Calculated properties

bare Cu(111) slab, C atom (in C4CoO4; bonded to O and Co, and to Cu of the surface; one of 6 alike) of reacted Co2(CO)8 (split into 2 × C4CoO4 (on Cu)), at a coverage of 1.14/nm²
functional: r2SCAN+rVV10
remark: other products may be lower
bond length C-O: 1.16 Å
bond length C-Co: 1.82 Å
bond length C-Cu (to the surface): 2.11 Å
height above the adsorbate-free surface's top heavy atom: 2.1 Å

gaseous HfCl3(O2CH), name: trichloro(formato)hafnium
functional: G0W0@ωB97X-D3(BJ)//ωB97X-D3(BJ)
remark: not checked against measurements
binding energy of occupied level 13 (counted from the highest, with levels of like energy grouped): 21.8 eV
binding energy of occupied level 14 (counted from the highest, with levels of like energy grouped): 24.7 eV
binding energy of occupied level 15 (counted from the highest, with levels of like energy grouped): 32.0 eV
binding energy of occupied level 16 (counted from the highest, with levels of like energy grouped): 35.1 eV

a shorted capacitor of polar (Pca21) ZrO2 (001) between W(110) electrodes, 10 cation planes thick, bcc W strained to fit the film, abrupt single-domain model, polarization counted from cubic fluorite
functional: LDA on r2SCAN+rVV10 geometries
remark: the same calculation in HSE06 missed its lab check
electron barrier (interface that the polarization points away from): 1.31 eV
electron barrier (interface that the polarization points toward): 1.57 eV
hole barrier (interface that the polarization points away from): 2.49 eV
hole barrier (interface that the polarization points toward): 2.23 eV

gaseous Te(NHMe)(NEtMe), name: (ethylmethylamido)(methylamido)tellurium
functional: PBE0-D3(BJ)//ωB97X-D3(BJ)
remark: not checked against measurements; the ion is at best metastable
adiabatic ionization energy: 6.89 eV

a vacancy of N at the 180° domain wall on (11-20) in wurtzite GaN, the armchair inversion boundary, charge +1, one defect per 114 Å² of wall
functional: LDA on r2SCAN+rVV10 geometries
remark: not checked against measurements; uncorrected for its images' field, which can attract the wall
binding energy to the wall (positive if they attract): 0.300 eV
size of its energy difference between the two domains: 0.000 eV

reaction Hacac* → acac* + H* on Ni/Si-terminated NiSi(010) (axes b < a < c), Hacac: acetylacetone (enol), acac: acetylacetonate
functional: harmonic transition-state theory on r2SCAN+rVV10//rev-vdW-DF2
remark: the same calculation in rev-vdW-DF2 missed its lab check on barriers
log10 of the forward rate constant in s⁻¹ (200 °C): 10.8
log10 of the forward rate constant in s⁻¹ (300 °C): 11.2
log10 of the forward rate constant in s⁻¹ (400 °C): 11.5
log10 of the backward rate constant in s⁻¹ (300 °C, per site at unit coverages): 0.7
log10 of the reaction probability per collision from the gas (300 °C): 0.0

SiH2Cl adsorbed on Si-terminated tetragonal WSi2(112) precovered with 14.5 Si per nm², 1.24 nm² cell
functional: rev-vdW-DF2
remark: the surface itself rearranges; the search may have missed a lower arrangement of the layer
shortest bond from adsorbate Si to surface Si: 2.35 Å
Si-H bond length within the adsorbate: 1.49 Å
Si-Cl bond length within the adsorbate: 2.08 Å

amorphous indium gallium zinc oxide with an atomic ratio of In:Ga:Zn = 4:1:1, O atom (bonded to 3 In and 1 Ga; to 3 In without the defect; 3.62 Å from the defect) at interstitial H (charge +1; as a hydroxyl; nearest metals Ga at 2.3 Å, Ga at 2.6 Å, In at 2.7 Å, Zn at 3.2 Å and In at 3.2 Å)
functional: r2SCAN
remark: not checked against measurements; a learned potential made the glass; without the cell's charged background, about 0.2 eV higher per unit of positive charge; with the core hole its sign may differ
initial-state O 1s binding-energy shift (relative to its element's mean in the defect-free film): 0.48 eV
initial-state O 1s binding-energy shift (relative to the same atom without the defect): 0.83 eV